According to r²SCAN, La2InSbO7 (Imma, #74) has a vibrational free energy (50 K) of 59 meV/atom, a vibrational free energy (100 K) of 58 meV/atom, a vibrational free energy (200 K) of 47 meV/atom, a vibrational free energy (298 K) of 29 meV/atom, a vibrational free energy (600 K) of -65 meV/atom and a vibrational free energy (1000 K) of -245 meV/atom.

According to r2SCAN + SOC, electron transport in SrGa2B2O7 (Cmcm, #63) has a Seebeck coefficient at 300 K (doping 1e+18 per cm³) of -386 μV/K, a Seebeck coefficient at 300 K (doping 1e+19 per cm³) of -196 μV/K and a Seebeck coefficient at 300 K (doping 1e+20 per cm³) of -60 μV/K.